[r²SCAN] indium(III) phosphide in No. 216, ordered alloy with C substituting for 1 of 8 P atoms, neutral In₈P₇C supercell, space group F4̄3m, uniaxial tension along [111], all other stress components relaxed: σ_true at 1% tensile strain = 1.00 GPa, σ_true at 2.5% tensile strain = 2.50 GPa, σ_true at 5% tensile strain = 4.97 GPa, σ_true at 7.5% tensile strain = 7.41 GPa, σ_true at 10% tensile strain = 9.67 GPa, σ_true at 12.5% tensile strain = 11.5 GPa
[r²SCAN] gallium(III) arsenide in No. 216, pulled along [111] under a steady isostatic pressure of 8 GPa, otherwise free to deform, stress and strain zeroed after pressurization: σ_true at 1% tensile strain = 1.64 GPa, σ_true at 2.5% tensile strain = 4.16 GPa, σ_true at 5% tensile strain = 8.13 GPa, σ_true at 7.5% tensile strain = 11.8 GPa, σ_true at 10% tensile strain = 15.2 GPa, σ_true at 12.5% tensile strain = 18.1 GPa
[RPBE] metallic rhodium in No. 225, under uniaxial tension along [111], all other stress components relaxed (remark: past the first instability in r2SCAN): σ_true at 25% tensile strain = 33.5 GPa
[PBEsol] aluminium nitride in No. 186, ordered alloy with Si substituting for 1 of 8 N atoms, hexagonal wurtzite, P3m1-symmetric Al₈N₇Si cell with no net charge, stretched along [0001], free of lateral and shear stress: σ_true at 1% tensile strain = 2.77 GPa, σ_true at 2.5% tensile strain = 6.92 GPa, σ_true at 5% tensile strain = 13.6 GPa, σ_true at 7.5% tensile strain = 19.5 GPa, σ_true at 8.8% tensile strain = 22.0 GPa, σ_true at 10% tensile strain = 24.1 GPa